Within PBEsol, tungsten trioxide (space group Pm-3m) (uniaxial [001] strain of +2%) is found to have a lowest optical-branch frequency at the BZ center (negative for an imaginary mode) of -356.0 cm⁻¹.
AlPdZn (space group F-43m) was studied in PBEsol, where its ΔH_f equals -0.4 eV/atom.
CrHfN₃W (space group P3m1) was studied in r2SCAN (remark: not the ground state), where its electronic density of states near the Fermi level (within about 0.4 eV) equals 0.365 states/eV per atom and its maximum spin magnetic moment on a single atom equals 2.476 μB.
Within optB88-vdW, Ga2AlP2As (space group P3m1) is found to have a computed minimum direct band gap of 1.399 eV.